{"formula": "Rh4Pt5Zn(110) surface", "sg": "P4/mmm", "case": "5.8 Å thick", "xc": "TM", "remark": "doubtful: it includes the strain energy of another functional's geometry", "surface formation energy [J/m^2]": 2.6}
{"formula": "LaY4P5", "sg": "Immm", "case": "(001) surface, 10.0 Å film", "xc": "HSE06 hybrid DFT", "remark": "doubtful: it includes the strain energy of another functional's geometry", "surface formation energy [J/m^2]": 1.6}
{"formula": "LaAu2(110) surface", "sg": "Imma", "case": "5.9 Å thick", "xc": "HSE06 hybrid DFT", "remark": "doubtful: it includes the strain energy of another functional's geometry", "surface formation energy [J/m^2]": 1.0}
{"formula": "TiTaMoAl(110) surface", "sg": "P4mm", "case": "6.9 Å thick", "xc": "r2SCAN meta-GGA", "surface formation energy [J/m^2]": 2.4}